First-principles data

We ran MACE-MPA-0 (machine-learned potential) on ZrTaAu8 [P4/m] and found that its average volume per atom is 17.9 Å³/atom. We ran MACE-MPA-0 (machine-learned potential) on MnFe2Pd2Ni7 [Pmm2] (-1.5% equibiaxial strain in (001)) and found that its average volume per atom is 12.0 Å³/atom.